PBEsol run on SrLaCoH6 [F-43m] finished: elastic constant C44 = 26.20 GPa, largest spin moment on one atom = 0.279 μB, Poisson's ratio (Hill average) = 0.303, longitudinal speed of sound in a polycrystal = 4.633 km/s, transverse speed of sound in a polycrystal = 2.464 km/s, elastic Debye temperature = 372.3 K
PET-OMat-S (machine-learned potential) run on Y3Au2Ag3 [P-62m] finished: elastic constant C44 = 31.57 GPa, Poisson's ratio (Hill average) = 0.334, longitudinal speed of sound in a polycrystal = 3.503 km/s, transverse speed of sound in a polycrystal = 1.751 km/s, elastic Debye temperature = 205.5 K
PET-OMAD-S (machine-learned potential) run on Sc2SbTe [No. 123] finished: elastic constant C44 = 24.23 GPa, Poisson's ratio (Hill average) = 0.266, longitudinal speed of sound in a polycrystal = 4.599 km/s, transverse speed of sound in a polycrystal = 2.595 km/s, elastic Debye temperature = 296.4 K
MACE-MPA-0 (machine-learned potential) run on MgMn2Rh3 [No. 123] finished: elastic constant C44 = 90.57 GPa, Poisson's ratio (Hill average) = 0.294, longitudinal speed of sound in a polycrystal = 5.445 km/s, transverse speed of sound in a polycrystal = 2.939 km/s, elastic Debye temperature = 400.9 K
SevenNet-0 (machine-learned potential) run on Ag4CuIn3 [P3m1] finished: elastic constant C44 = 13.44 GPa, Poisson's ratio (Hill average) = 0.440, longitudinal speed of sound in a polycrystal = 2.806 km/s, transverse speed of sound in a polycrystal = 0.918 km/s, elastic Debye temperature = 114.7 K
MACE-MPA-0 (machine-learned potential) run on MgIn2P2 [No. 194] finished: elastic constant C44 = 20.36 GPa, Poisson's ratio (Hill average) = 0.305, longitudinal speed of sound in a polycrystal = 4.530 km/s, transverse speed of sound in a polycrystal = 2.398 km/s, elastic Debye temperature = 279.2 K
PET-OMat-S (machine-learned potential) run on SrFeCoSi2 [No. 119] finished: elastic constant C44 = 67.55 GPa, Poisson's ratio (Hill average) = 0.170, longitudinal speed of sound in a polycrystal = 5.527 km/s, transverse speed of sound in a polycrystal = 3.486 km/s, elastic Debye temperature = 445.0 K
PET-MAD-S 1.6 (machine-learned potential) run on ZnInPS [R3m] finished: elastic constant C44 = 27.33 GPa, Poisson's ratio (Hill average) = 0.300, longitudinal speed of sound in a polycrystal = 4.913 km/s, transverse speed of sound in a polycrystal = 2.627 km/s, elastic Debye temperature = 307.6 K
SevenNet-l3i5 (machine-learned potential) run on Ba2Mg6Sn3 [No. 189] finished: elastic constant C44 = 13.10 GPa, Poisson's ratio (Hill average) = 0.319, longitudinal speed of sound in a polycrystal = 3.693 km/s, transverse speed of sound in a polycrystal = 1.906 km/s, elastic Debye temperature = 203.4 K
r2SCAN run on CaRh3Ge2 [No. 191] finished: elastic constant C44 = 83.97 GPa, Poisson's ratio (Hill average) = 0.271, longitudinal speed of sound in a polycrystal = 5.693 km/s, transverse speed of sound in a polycrystal = 3.193 km/s, elastic Debye temperature = 411.2 K
EAM (force field) run on PtAu4Cu5 [No. 123] finished: elastic constant C44 = 62.42 GPa, Poisson's ratio (Hill average) = 0.368, longitudinal speed of sound in a polycrystal = 3.542 km/s, transverse speed of sound in a polycrystal = 1.620 km/s, elastic Debye temperature = 225.0 K
PET-OMat-S (machine-learned potential) run on HfPtGe [No. 189] (remark: doubtful: the cell is unstable against strain in DFT) finished: elastic constant C44 = 75.45 GPa, Poisson's ratio (Hill average) = 0.400, longitudinal speed of sound in a polycrystal = 3.844 km/s, transverse speed of sound in a polycrystal = 1.571 km/s, elastic Debye temperature = 205.0 K
MACE-MPA-0 (machine-learned potential) run on SrRh2O6 [No. 162] finished: elastic constant C44 = 22.97 GPa, highest zone-centre vibration of the computed cell = 572.1 cm⁻¹, Poisson's ratio (Hill average) = 0.330, longitudinal speed of sound in a polycrystal = 4.960 km/s, transverse speed of sound in a polycrystal = 2.498 km/s, elastic Debye temperature = 343.0 K
PBEsol run on AgIn2AsTe2 [No. 119] (remark: doubtful: it relaxed to a cell whose proportions differ from the given one's by over 8%) finished: elastic constant C44 = 22.50 GPa, Poisson's ratio (Hill average) = 0.342, longitudinal speed of sound in a polycrystal = 3.459 km/s, transverse speed of sound in a polycrystal = 1.694 km/s, elastic Debye temperature = 179.6 K
PET-OMat-S (machine-learned potential) run on Nb7C3N4 [No. 187] finished: elastic constant C44 = 152.3 GPa, Poisson's ratio (Hill average) = 0.247
SevenNet-l3i5+D3(BJ) (machine-learned potential) run on YSc4Al3N8 [No. 160] finished: elastic constant C44 = 124.8 GPa, Poisson's ratio (Hill average) = 0.267